crystal & symmetry & case & functional & mean bond length d_B–Si from the defect B to its 4 nearest Si atoms (64-atom host supercell, 1×1×1 k-mesh) [Å] \\
\hline
diamond cubic Si & Fd-3m & B on Si's site, charge -1, Td symmetry & PBEsol at r²SCAN's lattice & 2.083 \\